Simulation summary

DFT-HSE06 gives a C dangling bond back-bonded to three Si atoms near the interface of SiO2 on the polar (0001) and (000-1) faces of 4H-SiC (0.8 Å into the 4H-SiC from interface 2, the C face, (000-1), of 4H-SiC against SiO2, total charge 0, reaction: C-H + H2O → C-OH + H2) (remark: one path at one site in one model; an end point may not be fully relaxed; the reactants have a lower arrangement; not checked against measurements) a forward reaction barrier of 6.20 eV and a ΔE_rxn of 2.34 eV.

r2SCAN with HSE06 band edges predicts that Zr on Zn's site in ZnInGaO4 [R3m] (in the growth that favours it most, with chemical potentials relative to the elements of -5.1 eV for Zr and -0.21 eV for Zn) (remark: not checked against measurements) has an energy of formation for net charge +2 with the electron chemical potential at the VBM of -4.70 eV and a defect formation energy at mid-gap of -1.67 eV.

optB88-vdW//rev-vdW-DF2 gives CHC on Ir(111) (1.03 nm² surface supercell) an E_form per adsorbate (mean, 1.0 nm⁻², reference states CH4(g), H2(g)) of 2.62 eV, an E_form per adsorbate (mean, 1.9 nm⁻², reference states CH4(g), H2(g)) of 2.72 eV, an E_form per adsorbate (mean, 2.9 nm⁻², reference states CH4(g), H2(g)) of 2.77 eV and an E_form per adsorbate (mean, 3.9 nm⁻², reference states CH4(g), H2(g)) of 2.81 eV.

PBE0-D3(BJ)//ωB97X-D3(BJ) predicts that gaseous FeOBr2⁻ (sextet, anion of: dibromooxoiron) (remark: the quartet is spin-contaminated, so the true gap may differ much) has a ΔE_elec (quartet − sextet) of 0.39 eV.

r2SCAN on HSE06 geometries gives a C substitutional on O in o-hafnium dioxide [Pca21] (charge -1, spin 1/2, on the O site with 4 Hf at a mean 2.18 Å, about C1 symmetry, nucleus: C with 4 Hf at 2.13 to 2.21 Å, part of the defect and with the most spin) (remark: the electron may be partly the host's own) an atomic spin population (Voronoi partitioning) of 0.662 electrons.

ωB97M-V//r2SCAN+rVV10 gives gaseous AlF(OCH3)2 (remark: only r2SCAN+rVV10 has a lab check's verdict) an energy of dimerization per dimer, negative for a bound dimer of -2.99 eV.

DFT-r2SCAN gives a defect pair of an O substitutional on N and a B vacancy in c-boron nitride (minimum-energy configuration at every charge state) (remark: not checked against measurements) a (0/1-) charge transition level above the VBM of 1.71 eV, a pressure coefficient of the (0/-1) transition level relative to the valence band maximum of 2 meV/GPa and a pressure coefficient of the (0/-1) transition level relative to the conduction band, as depth below the CBM of 1 meV/GPa.

transition-state theory with Eckart tunneling on ωB97M-V//ωB97X-D3(BJ) gives the ZnCl + CH3Cl abstraction channel of the gas-phase ZnCl2 + CH3 reaction a common logarithm of the limiting high-pressure reaction probability per collision at 100 °C of -16.5, a common logarithm of the limiting high-pressure reaction probability per collision at 200 °C of -13.5, a common logarithm of the limiting high-pressure reaction probability per collision at 300 °C of -11.6 and a common logarithm of the limiting high-pressure reaction probability per collision at 400 °C of -10.2.

r2SCAN-D4//ωB97X-D3(BJ) predicts that the gas-phase dissociative ionization e⁻ + tBu-dad → (CH3)3CNCHCNC(CH3)3⁺ + H + 2 e⁻ (parent molecule: 1,4-di-tert-butyl-1,4-diazabutadiene) has a 0 K thermochemical threshold energy of 9.53 eV.

HSE06 on r2SCAN+rVV10 geometries predicts that wurtzite GaN containing 50 at.% scandium relative to total cations ((0001) film, -2% biaxial strain, Ga24Sc24N48 SQS cell, homogeneous polarization switching via the h-BN-like structure) (remark: not checked against measurements) has a polarization switching barrier of 303.5 meV per formula unit.

r2SCAN+rVV10 gives the reaction Ru(PhEt)(Et-chd) → Ru(PhEt)* + Et-chd (Ru(PhEt)(Et-chd) = (1-ethyl-1,4-cyclohexadiene)(ethylbenzene)ruthenium) at a full inhibitor layer of acetic acid (bound by AcOH + NH2* → C2H3O2* + NH3; 4.3 per nm²) on NH2/NH-terminated amorphous Si3N4 (4.3 NH2/nm², 4.3 NH/nm²) (1.16 nm² surface unit cell) (remark: not checked against measurements; a spectator ligand has slipped on or left its metal; its edge-sharing tetrahedra may be unusually reactive; one patch of a glass that a learned potential made; the separated products may be too high; the slab has a lower form) a reaction energy from the separated reactants to the separated products of 2.21 eV.

r2SCAN-D4//ωB97X-D3(BJ) predicts that electron ionization of gaseous Bi(OH)2 with neutral loss of Bi(OH) to leave OH⁺ and 2 free electrons (remark: not checked against measurements) has a 0 K thermochemical threshold energy of 15.68 eV.

r2SCAN molecular dynamics predicts that one impact of a neutral 15 eV He atom on uncovered W(100) substrate (θ = 0° from the surface normal, impact parameter b = 1.45 Å (W, top layer) and 1.35 Å (W, depth 1.5 Å), T_slab = 0 K, depth = 0 at the topmost host atom, negative above) (remark: one trajectory, not a mean) has an increase in potential energy at t = 0.5 fs of 0.04 eV, an increase in potential energy at t = 2.9 fs of 0.14 eV, an increase in potential energy at t = 5.3 fs of 0.40 eV, an increase in potential energy at t = 7.8 fs of 1.00 eV, an increase in potential energy at t = 10.4 fs of 2.85 eV and an increase in potential energy at t = 13.2 fs of 4.87 eV.

ωB97M(2)//PBE0-D3(BJ) predicts that the gas-phase reaction AlH2F → AlHF + H (remark: not checked against measurements) has a reaction enthalpy at 298 K of 354.5 kJ mol⁻¹.

r2SCAN+rVV10 on rescaled rev-vdW-DF2 geometries gives atomic B on the Si-terminated tetragonal MoSi2(112) surface (B coverage 1.2 atoms/nm², lowest-energy site) (remark: the same calculation in rev-vdW-DF2 missed its lab check on pure metals) an E_ads(B) vs. BH3(g) − 3/2 H2(g) (exothermic if < 0) of 0.17 eV.

DFT-r2SCAN predicts that the Si-O pair (Si on Cu's site and interstitial O) in copper [Fm-3m] (108 atoms in the defect-free supercell) (remark: not checked against measurements) has an Eb of the most stable configuration found (Eb > 0 for attraction) of 0.644 eV.

HSE06-D3(BJ)//r2SCAN+rVV10 gives the reaction MoO2Br2 → MoO2Br* + Br* at a full inhibitor layer of acetylacetone (enol) (bound by Hacac + OH* → C5H7O2* + H2O; 3.6 per nm²), less one molecule per cell, on amorphous Al2O3 surface with an OH density of 7.2 nm⁻² (1.11 nm² surface unit cell) (remark: not checked against measurements; from a constrained structure, not a true saddle; one patch of a glass that a learned potential made; the slab has a lower form) an ETS relative to the separated reactants of -0.09 eV, a reaction barrier from the adsorbed state of 1.16 eV and an ETS(inhibited) − ETS(uninhibited), each at its best site of 0.52 eV.

LAK on r2SCAN geometries predicts that an O atom (bonded to 3 In at 2.07 to 2.14 Å) in a-In–Ga–Zn–O with cation ratio In:Ga:Zn = 2:1:1 (undefected host, quenched structure no. 3) (remark: such values missed their lab check; a learned potential made the glass) has a ¹⁷O quadrupolar coupling constant C_Q of 4.96 MHz.

LAK on r2SCAN geometries gives a Zn atom (bonded to 4 O; 3.47 Å from the defect) at an O vacancy holding one H (charge +1; as H on metal; the missing O was bonded to 3 In and 1 Zn; nearest metals In at 2.0 Å, In at 2.3 Å, In at 2.5 Å, Zn at 2.6 Å and Zn at 2.6 Å) in amorphous In-Zn-O with In:Zn = 1:1 (remark: such values missed their lab check; a learned potential made the glass) a ⁶⁷Zn NQCC (C_Q) of 22.5 MHz.

DFT-r2SCAN gives the F_O defect in a-In-Ga-O (In/Ga = 1/1) (O site originally coordinated by two Ga at 1.88 and 1.90 Å and one In at 2.18 Å) (remark: a learned potential made the glass; not checked against measurements; one site in one model; may include the glass's own relaxation) a (1+/1-) charge transition level below the CBM of -0.76 eV.

ωB97M-V/SMD//B3LYP-D4 gives the first transition state in the aqueous cleavage of the Si-N bond of Si(OH)F2-NHSiH3 (a cluster model of silicon nitride) by HF with H3O⁺ (3 further explicit waters, etchant at 1 mol/L, its parts already together, associative path; at this point: Si-F forms and 2 H transfers) a Wiberg bond index of the Si–N bond to the leaving group of 0.82, a charge of the central Si in Knizia's intrinsic atomic orbital scheme of 1.98 e, an intrinsic atomic orbital (IAO) charge of the departing nitrogen of -1.20 e and a WBI of the forming Si–F bond of 0.18.

DFT-r2SCAN predicts that the 12 O atoms (those within 4 Å of the defect) at an O vacancy (charge 0; the missing O was bonded to 3 Ga; nearest metals Ga at 1.4 Å, Ga at 1.6 Å, Ga at 2.1 Å, Ga at 3.0 Å and Ga at 3.4 Å) in amorphous Ga2O3 (remark: not checked against measurements; a learned potential made the glass) has a mean O 1s binding energy shift in the initial-state approximation, relative to the same atoms without the defect of 0.08 eV.

ωB97M-V//r2SCAN+rVV10 gives an inhibitor layer of butylphosphonic acid (bound by BuPO3H2 + OH* → PC4H10O3* + H2O) on methyl-terminated amorphous SiO2 with residual OH (2.8 Si-CH3 and 1.4 OH per nm²), a model of SiOCH (1.45 nm² surface unit cell) (remark: r2SCAN+rVV10 missed its lab check on layers' densities and losses; another form might fill its gaps; one patch of a glass that a learned potential made; the slab may have a lower form) a saturation coverage, until sites run out or further molecules gain over 0.6 eV less than the first of 0.7 molecules per nm².

r2SCAN with HSE06 band edges gives Cr on Zr's site in HfZrO4 [P21] (an ordered alloy) (remark: such peaks were too low in GaN; this method missed its lab check on levels) an emission peak energy for radiative electron capture in charge state 0 of 2.46 eV.

RPBE ΔSCF on r2SCAN+rVV10 geometries predicts that a C atom (bonded to 3 H and S) of intact adsorbed MeSH on adsorbate-free Co (0001) facet (at a coverage of 1.19/nm²) (remark: its lab check passed, but had no case like this; at best metastable, as a reacted form is lower) has a binding energy of the C 1s photoemission line (zero at the Fermi level, calibrated using one measured line) of 285.01 eV.

binary-encounter-Bethe (BEB) theory on Hartree-Fock orbitals with an ωB97M-V threshold predicts that gaseous SiCpMe2 (name: (cyclopentadienyl)dimethylsilicon) (remark: not checked against measurements) has a peak total electron-impact ionisation cross-section of 20.3 Å² and a position of the maximum in the electron ionisation cross-section of 70 eV.

DFT-r2SCAN gives a free-standing 0.59 nm diameter [001] nanowire of IrSi [Pnma] (12 atoms per repeat, as Ir6Si6) a broken-bond fraction of the ideal bulk-truncated structure (bulk bonds ≤ 2.89 Å) of 42 % and a fraction of atoms with CN < CN_bulk in the ideal bulk-truncated structure of 92 %.

r2SCAN-D4//ωB97X-D3(BJ) predicts that the process GaS(g) + e⁻ → Ga⁺(g) + S(g) + 2e⁻ (remark: not checked against measurements) has a 0 K thermochemical threshold energy of 9.94 eV.

ωB97M-V/C-PCM//B3LYP-D4 gives the aqueous cleavage of the Sn-O bond of Sn(OH)3-OSn(OH)3 (a cluster model of SnO2) by water (1 further explicit water, in pure water, hydrolysis) (remark: this method missed its lab check; the change with temperature is unreliable; the metal has fewer neighbors than in many solids, so may react far more easily than its film; the metal may hold too few waters; ωB97M-V's barriers on metals are below measured ones; forms with a further bridge, which can be much lower, were left out) a base-10 logarithm of the per-bond Eyring rate (s⁻¹) in neat water at 80 °C of 6.4 and a base-10 logarithm of the per-bond Eyring rate (s⁻¹) in neat water at 160 °C of 7.7.

DFT-r2SCAN predicts that a Zn atom (bonded to 4 O; 2.43 Å from the defect) at an O vacancy holding one H (charge -1; as H on metal; the missing O was bonded to 1 In, 1 Ga and 2 Zn; nearest metals Zn at 1.6 Å, In at 1.6 Å, Zn at 2.1 Å, Zn at 2.4 Å and Ga at 2.9 Å) in a-In–Ga–Zn–O with cation ratio In:Ga:Zn = 1:1:4 (remark: not checked against measurements; a learned potential made the glass; it may ionize in a larger cell; metals trap two of the electrons, and in HSE06 such forms are almost never as stable as charge +1; without the cell's charged background, about 0.2 eV higher per unit of positive charge; with the core hole its sign may differ) has a Zn 1s binding energy shift in the initial-state approximation, relative to the Zn mean in the pristine film of 0.38 eV and an initial-state Zn 1s core-level shift (CLS) from the same atom's binding energy in the pristine structure of 0.24 eV.

B2GP-PLYP-D3(BJ)//ωB97X-D3(BJ) predicts that the gas-phase dissociative ionization e⁻ + InH3(NCMe) → InH2(NCMe) + H⁺ + 2 e⁻ (NCMe: acetonitrile) (remark: not checked against measurements) has a 0 K thermochemical threshold energy of 16.64 eV.

PBE0-D3(BJ)/SMD//B3LYP-D4 gives the aqueous cleavage of the Si-H bond of SiH(SiH3)2-H (a cluster model of silicon) by OH⁻ with N(CH3)4⁺ (microsolvated by 3 additional H2O, c(preassociated etchant) = 1 mol/L, associative path) (remark: this method missed its lab check; no saddle was found, so a constrained structure stands in for it) a Gibbs free energy change ΔG on going from the separated reactants to the second TS (Si–H scission) at 25 °C of 69.0 kJ mol⁻¹.